Computed values

crystal & space group & system & functional & remark & result \\
\hline
densified form of amorphous SiO₂ & - & one Xe atom, most favorable site in one cell, center to nearest glass atom 2.95 Å before insertion, shortest contact after insertion 3.15 Å for Xe–O & r2SCAN on r2SCAN+rVV10 geometries & not checked against measurements; the glass is a bond-switching model & dissolution energy (referenced to the free gas, negative if favorable) 0.40 eV \\
gas-phase ligand exchange Ir(acac)(CO)2 + AlH(CH3)2 → IrH(CO)2 + Al(acac)(CH3)2 & - & acac: acetylacetonate & ωB97X-D3(BJ) & - & d(Ir–H) of the new bond in the first product 1.54 Å; Mayer bond order (MBO) of the newly formed Ir–H bond in the first product 0.97; first product's Hirshfeld charge on iridium -0.01 e; Al–O internuclear separation for the new bond in the second-listed product 1.85 Å; Mayer bond order (MBO) of the newly formed Al–O bond in the second product 1.34; partial atomic charge of aluminum in the second product (Hirshfeld method) 0.50 e \\
amorphous InGaZnO_x (In/Ga/Zn molar ratio 3/1/2) & - & O atom (bonded to 1 In, 1 Ga and 1 Zn; 3.18 Å from the defect) at an O vacancy (charge 0; the missing O was bonded to 1 In, 1 Ga and 2 Zn; nearest metals Ga at 1.7 Å, Zn at 1.8 Å, Zn at 1.9 Å, In at 2.6 Å and Ga at 3.3 Å) & LAK on r2SCAN geometries & such values missed their lab check; a learned potential made the glass & ¹⁷O C_Q 4.15 MHz \\
an O vacancy with added N near the interface of amorphous SiO2 on amorphous InGaZnO4 & - & 0.3 Å into the amorphous SiO2 from interface 1 & DFT-r2SCAN & one site in one model; a metastable level in HSE06; includes a wider rearrangement of the stack; the same calculation in HSE06 missed its lab check & thermodynamic charge-state transition energy (+3/+2) measured from the valence band top of amorphous InGaZnO₄ 1.13 eV; thermodynamic charge-state transition energy (+2/+1) measured from the valence band top of amorphous InGaZnO₄ 0.48 eV; thermodynamic charge-state transition energy (+1/0) measured from the valence band top of amorphous InGaZnO₄ 1.02 eV; thermodynamic charge-state transition energy (0/-1) measured from the valence band top of amorphous InGaZnO₄ 1.33 eV \\
wurtzite Al₀.₆₇Sc₀.₃₃N with 2.08% of the anions replaced by P & - & zero stress, one Al₃₂Sc₁₆PN₄₇ special quasirandom structure (SQS) & r2SCAN+rVV10 & - & average Bader charge per Al atom 2.49 e; average Bader charge per Sc atom 1.88 e; average Bader charge per N atom -2.29 e; average Bader charge per P atom -2.21 e \\
initially clean W(110) with 3.5 O atoms added per nm² & - & recoil ejection of O from the surface, outermost O atom with 3 O-W bonds to the surface, recoil along the outward surface normal, 0.85 nm² cell, 0 K & r2SCAN molecular dynamics & this method missed its lab check on differences between elements' cohesive energies & threshold recoil energy 7.59 eV; recoil-threshold to frozen-atom-removal energy ratio 1.01 \\
Si-terminated IrSi(011) with H at the transition state for inward diffusion & - & axes b < a < c, the most weakly bound atom of an adsorbed layer of 10.2 H atoms/nm² (8 per cell), with the others left on the surface, between its most stable site on the surface and that up to 2.15 Å deep & rev-vdW-DF2 & - & max. host atom displacement (combined effect of all H in the cell) 0.49 Å; energy cost of the host-lattice distortion caused by all H atoms in the cell together 1.22 eV \\
the second intermediate in the aqueous cleavage of the Si-N bond of Si(NHSiH3)2(OH)-NHSiH3 (a cluster model of silicon nitride) by NH2O⁻ & - & 3 further explicit waters, etchant at 1 mol/L, associative path; at this point: adduct & ωB97M-V/SMD//B3LYP-D4 & - & Si-N WBO (bond to leaving group) 0.43; net atomic charge of the silicon centre from intrinsic atomic orbitals 1.73 e; IAO charge on the leaving N -0.95 e \\
Ru monomer on Re(0001) & - & - & DFT-PBEsol & the same calculation in r2SCAN+rVV10 missed its lab check on metal adatoms & Ead, free-atom reference (negative for exothermic adsorption) -6.589 eV \\
aqueous cleavage of the Ge-Si bond of Ge(OSiH3)2(SiH3)-SiH3 (a cluster model of SiGe under its native oxide) by HF & - & 3 additional explicit water molecules, 1 M etchant, associative mechanism & PBE0-D3(BJ)/SMD//B3LYP-D4 & this method missed its lab check & Gibbs energy change ΔG for forming the prereaction complex from the separated reactants at 25 °C 23.3 kJ mol⁻¹; ΔG of the adduct intermediate with respect to the separate reactants at 25 °C 52.7 kJ mol⁻¹; ΔG_TS2 (Ge-Si breaking + H transfer, T = 25 °C, relative to the free reactants) 154.4 kJ mol⁻¹; free energy of the product complex with respect to the isolated reactants at 25 °C 12.7 kJ mol⁻¹ \\
isolated system of one neutral chromium atom and one neutral ruthenium atom & - & head-on approach along the lowest potential curve found, at the stated c.m. energy & scalar-relativistic Hartree-Fock & not checked against measurements & classical turning point at 3000 eV 0.4135 Å \\
pseudomorphic Ni on bare θ-TaN(0001), ending in Ta & - & 2 monolayers & r2SCAN+rVV10 & the slab's magnetism may be an artefact & work function, φ 3.98 eV; minimum interatomic distance between the first monolayer and substrate Ta 2.59 Å; mean Bader charge per first-layer atom -0.43 e; top-layer spin magnetic moment per atom (Hirshfeld, absolute value) 1.06 μ_B; top-layer d-band centroid relative to the Fermi energy -1.74 eV \\
perovskite (SrHfO₃)_8 cell with Mg occupying 1 and Ta occupying 2 of the Hf positions & - & most stable configuration found, fully relaxed, P1̄ symmetry, pseudocubic a ≤ b ≤ c & r2SCAN+rVV10 & not checked against measurements & cell length a 4.039 Å; b 4.042 Å; lattice constant c 4.048 Å; cell volume per formula unit 66.08 Å^3; average inter-octahedral bond angle at the shared anions 160.1 °; largest deviation of α, β or γ from 90° 0.1 ° \\
gaseous BHBr2 & - & name: dibromoborane & ωB97X-D3(BJ) & - & B–H interatomic distance 1.185 Å; central atom–ligand distance d(B–Br) 1.891 Å; Br–B–Br angle 121 °; Br–B–H angle 120 ° \\
reaction Al(Me-amd)* → Al* + Me-amd* on Al-terminated θ-CuAl2(001) & - & Me-amd: N,N'-dimethylacetamidinate & rev-vdW-DF2 & - & length of the breaking Al-N bond in the transition state 2.70 Å; absolute value of the transition-state imaginary frequency, frozen slab 69 cm⁻¹; transition-state net Bader charge of the adsorbate -0.78 e; zero-point energy contribution to the forward activation barrier 0.03 eV \\
cubic GaAs & - & lithium substitutional on gallium, net charge -2 per defect, number density 1 x 10^20/cm^3, scattering by free charge carriers excluded & PBEsol (partly with r2SCAN force constants) + T-matrix and Boltzmann transport & the same calculation in r2SCAN missed its lab check on dopants that give free carriers; the change in the bonds probably reaches beyond the atoms calculated; from a small supercell, whose images affect the defect strongly & lattice thermal conductivity κL at 300 K in the mass-only approximation for defect scattering 30.5 W/(m K) \\
bare (0001) surface of hexagonal La₂O₃ & - & top La atom (originally bonded to 6 O) carrying 1 OCH3 (the surface has 1 H on its O atoms), 1.20 nm² surface cell & r2SCAN+rVV10 & - & Bader charge q of the lanthanum atom 2.12 e; total Bader charge on the ligands -0.76 e; La atom outward displacement 0.07 Å; smallest bond length linking the lanthanum atom to the surface 2.30 Å; remaining back-bond count of the La atom to the surface 6 \\
HfSiO₄ in the amorphous state & - & reaction Hf-O + H2O → Hf-OH + H-O of one molecule with one Hf-O bond, at one 2.01 Å bond picked for a low transition state, with the attacked Hf bonded to 6 O, and the leaving O to 1 Si and 1 Hf at an angle of 103° to the bond, before the molecule comes & r2SCAN+rVV10 & a learned potential made the glass & Bader atomic charge Q of the attacked hafnium centre 2.61 e; AIM charge on the departing oxygen atom -1.45 e \\
unsupported 8-cation-layer ZrO₂ (110) slab cleaved from the monoclinic P21/c phase & - & 5 H₂O(ads) per side per cell, cell area 39 Å² & r2SCAN+rVV10 & not checked against measurements & longitudinal surface stress along the 5.29 Å edge of the surface cell (negative if compressive) 0.38 N/m; transverse surface stress (90° to the 5.29 Å cell axis, tensile > 0) 0.24 N/m; magnitude of the shear component of the surface stress along the 5.29 Å axis 0.55 N/m \\
gas-phase addition reaction of MoO₂I₂ with CH₃OH giving MoO(CH₃O)(OH)I₂ & - & - & CCSD(T)//ωB97X-D3(BJ) & not checked against measurements; its basis overbinds saddles with such heavy atoms, so the barrier is probably too low & 298 K activation enthalpy for the singlet channel measured from the separated-reactant asymptote 72.2 kJ mol⁻¹ \\
clean GaN(101̄0) surface & - & ordered monolayer of the thiol C18H38S (R-SH → RS* + H*, R = octadecyl, H* on a surface anion), 4.06 molecules/nm², 2 per cell & optB88-vdW on rev-vdW-DF2 geometries & not checked against measurements & reaction energy per molecule relative to the uncoated surface and gas-phase molecules (negative = favorable) -4.89 eV \\
Cl/Ge(001)-(2×1), Cl-covered everywhere but the reaction site & - & reaction SiH2Cl2(g) → SiH2Cl* + Cl* (dissociative adsorption) at the two atoms of one dimer (bare Ge and bare Ge), 2.56 nm² surface cell & HSE06-D3(BJ)//r2SCAN+rVV10 with a ωB97M-V cluster correction & r2SCAN+rVV10 missed its lab check on barriers & activation energy with respect to the adsorbed reactant 0.81 eV; apparent barrier referenced to separated reactants -0.04 eV; energy barrier of the reverse step 1.44 eV; overall energy barrier (largest rise from any state to a later one) 0.81 eV \\
isolated system of one neutral oxygen atom and one neutral iridium atom & - & lowest electronic state found, unrestricted calculation & scalar-relativistic ωB97M-V & unlike r2SCAN's & Nα − Nβ at R = 0.6 Å 1 \\
MoH(cyclo[CCHCHCHCH])(CO)3 adsorbed on Mo(110) & - & - & rev-vdW-DF2 & some starts fell apart, so it may be short-lived & longest intra-adsorbate C-O bond length 1.35 Å; d(Mo–H) in the adsorbate 2.17 Å \\
aqueous [NbOF3(OH)(H2O)]⁻ & - & distorted octahedral, singlet & B3LYP-D4/C-PCM with no outer waters & - & shortest Nb–F bond length 1.965 Å; Nb–F bond length (max) 1.977 Å; r(Nb-oxo) 1.739 Å; r(Nb-OH) 1.962 Å; distance between niobium and the coordinated water oxygen 2.488 Å \\
interstitial H near the interface of amorphous HfO2 on amorphous InGa3Zn2O8 & - & 0.2 Å into the amorphous InGa3Zn2O8 from interface 1, bonded to 1 O at charge +1, bonded to 1 Hf + 1 Zn at charge -1 & DFT-HSE06 & one site in one model & spin-only total magnetic moment of the supercell, charge state 0 1 μ_B; length of the shortest bond formed by the H atom, with Zn, charge state 0 1.862 Å; partial charge of the hydrogen atom from intrinsic atomic orbitals, charge state 0 -0.05 e; largest atomic Hirshfeld spin population, on H, charge state 0 0.52 μ_B \\
beta-Si3N4 & P63/m & Mg on Si's site, in the growth that favours it most, with chemical potentials relative to the elements of -1.79 eV for Mg and -1.6 eV for Si & r2SCAN with HSE06 band edges & not checked against measurements & formation energy E_f of the defect with charge -1 for a Fermi level at the top of the valence band 6.04 eV; formation energy E_f of the defect with charge -2 for a Fermi level at the top of the valence band 7.66 eV; E_form (EF at midgap) 1.90 eV \\
BN & F-43m & Na on B's site, charge -2, no free-carrier scattering, 1e20 defects/cm³ & r2SCAN + T-matrix and Boltzmann transport & this method missed its lab check on dopants that give free carriers; the defect's scattering is probably a little low & kL (T = 300 K, boundary scattering length 20 nm) 53.4 W/(m K); kL (T = 300 K, boundary scattering length 100 nm) 122 W/(m K); kL (T = 300 K, boundary scattering length 1000 nm) 207 W/(m K) \\
B2H6 adsorbed on bare anatase TiO2(101) & - & coverage 0.86 per nm², intact & r2SCAN+rVV10 & not checked against measurements & adsorption energy (negative if bound) -0.46 eV \\
an O vacancy with added 2 H near the interface of amorphous Al2O3 on β-Ga2O3(-201) & - & 1.1 Å into the β-Ga2O3 from interface 1 & DFT-r2SCAN & one site in one model; shallow levels aren't counted; the passivant doesn't stay bonded at the defect; includes a wider rearrangement of the stack & stable charge with the Fermi level at the VBM of β-Ga2O3 4 e; stable charge with the Fermi level at the CBM of β-Ga2O3 2 e \\
Se-site Sn in free-standing 1T-SnSe₂ single layer & - & - & r2SCAN+rVV10 & the same atoms are lower as another defect; such values missed their lab check & charge-state transition level (+/2+) referenced to the VBM -0.10 eV; charge-state transition level (+/2+) under the CBM 1.20 eV; (+2/+1) transition level referenced to vacuum -6.43 eV \\
first transition state in the aqueous cleavage of the B-O bond of [B(OH)F2-OSiH3]⁻ (a cluster model of borosilicate glass) by acid hydrolysis with H3O⁺ & - & 3 further explicit waters, etchant at 1 mol/L, dissociative path; at this point: B-O breaks & ωB97M-V/SMD//B3LYP-D4 & - & B-O WBO (bond to leaving group) 0.20; net atomic charge of the boron centre from intrinsic atomic orbitals 1.07 e; IAO charge on the leaving O -0.84 e \\